Calculated properties

scalar-relativistic r2SCAN gives the zinc–gallium neutral-atom pair in isolation (lowest electronic state found, spin-unrestricted) an expectation value of S² (0.25 Å apart) of 0.75, an expectation value of S² (0.3 Å apart) of 0.75, an expectation value of S² (0.35 Å apart) of 3.75, an expectation value of S² (0.4 Å apart) of 3.75, an expectation value of S² (0.45 Å apart) of 0.75 and an expectation value of S² (0.5 Å apart) of 3.75.

scalar-relativistic r2SCAN predicts that the hydrogen–lutetium neutral-atom pair in isolation (lowest electronic state found, spin-unrestricted) has an expectation value of S² (0.7 Å apart) of 0.00, an expectation value of S² (0.8 Å apart) of 0.00, an expectation value of S² (0.9 Å apart) of 0.00, an expectation value of S² (1 Å apart) of 0.00, an expectation value of S² (1.1 Å apart) of 0.00 and an expectation value of S² (1.2 Å apart) of 0.00.

scalar-relativistic r2SCAN predicts that the vanadium–nickel neutral-atom pair in isolation (lowest electronic state found, spin-unrestricted) has an expectation value of S² (1.1 Å apart) of 3.80, an expectation value of S² (1.2 Å apart) of 3.76, an expectation value of S² (1.3 Å apart) of 3.77, an expectation value of S² (1.4 Å apart) of 3.77, an expectation value of S² (1.5 Å apart) of 3.79 and an expectation value of S² (1.6 Å apart) of 3.82.

scalar-relativistic r2SCAN predicts that an isolated pair of neutral Ca and Mn atoms (lowest electronic state found, spin-unrestricted) has an expectation value of S² (0.5 Å apart) of 0.76, an expectation value of S² (0.6 Å apart) of 0.75, an expectation value of S² (0.7 Å apart) of 0.75, an expectation value of S² (0.8 Å apart) of 0.75, an expectation value of S² (0.9 Å apart) of 0.75 and an expectation value of S² (1 Å apart) of 0.75.

scalar-relativistic r2SCAN predicts that the strontium–yttrium neutral-atom pair in isolation (lowest electronic state found, spin-unrestricted) has an expectation value of S² (0.3 Å apart) of 3.76, an expectation value of S² (0.35 Å apart) of 0.76, an expectation value of S² (0.4 Å apart) of 0.76, an expectation value of S² (0.45 Å apart) of 0.75, an expectation value of S² (0.5 Å apart) of 3.75 and an expectation value of S² (0.6 Å apart) of 3.75.

scalar-relativistic r2SCAN gives the boron–iridium neutral-atom pair in isolation (lowest electronic state found, spin-unrestricted) an expectation value of S² (1.1 Å apart) of 0.00, an expectation value of S² (1.2 Å apart) of 0.00, an expectation value of S² (1.3 Å apart) of 0.00, an expectation value of S² (1.4 Å apart) of 0.00 and an expectation value of S² (1.5 Å apart) of 2.02.

scalar-relativistic r2SCAN gives the silicon–cadmium neutral-atom pair in isolation (lowest electronic state found, spin-unrestricted) an expectation value of S² (0.2 Å apart) of 2.01, an expectation value of S² (0.25 Å apart) of 2.01, an expectation value of S² (0.3 Å apart) of 2.01, an expectation value of S² (0.35 Å apart) of 0.00, an expectation value of S² (0.4 Å apart) of 0.00 and an expectation value of S² (0.45 Å apart) of 0.00.

scalar-relativistic r2SCAN predicts that the zinc–hafnium neutral-atom pair in isolation (lowest electronic state found, spin-unrestricted) has an expectation value of S² (0.8 Å apart) of 6.02, an expectation value of S² (0.9 Å apart) of 6.03, an expectation value of S² (1 Å apart) of 6.03, an expectation value of S² (1.1 Å apart) of 6.04, an expectation value of S² (1.2 Å apart) of 6.01 and an expectation value of S² (1.3 Å apart) of 6.01.

scalar-relativistic r2SCAN predicts that an isolated pair of neutral Mg and Ba atoms (lowest electronic state found, spin-unrestricted) has an expectation value of S² (0.5 Å apart) of 2.03, an expectation value of S² (0.6 Å apart) of 2.01, an expectation value of S² (0.7 Å apart) of 2.23, an expectation value of S² (0.8 Å apart) of 6.01, an expectation value of S² (0.9 Å apart) of 6.00 and an expectation value of S² (1 Å apart) of 6.00.

scalar-relativistic r2SCAN predicts that the manganese–tin neutral-atom pair in isolation (lowest electronic state found, spin-unrestricted) has an expectation value of S² (1.3 Å apart) of 1.51, an expectation value of S² (1.4 Å apart) of 4.08, an expectation value of S² (1.5 Å apart) of 8.89, an expectation value of S² (1.6 Å apart) of 8.91, an expectation value of S² (1.8 Å apart) of 4.43 and an expectation value of S² (2 Å apart) of 4.85.

scalar-relativistic r2SCAN gives the gallium–tantalum neutral-atom pair in isolation (lowest electronic state found, spin-unrestricted) an expectation value of S² (2.4 Å apart) of 6.07.

scalar-relativistic r2SCAN gives the helium–strontium neutral-atom pair in isolation (lowest electronic state found, spin-unrestricted) an expectation value of S² (3.5 Å apart) of 0.00 and an expectation value of S² (3.75 Å apart) of 0.00.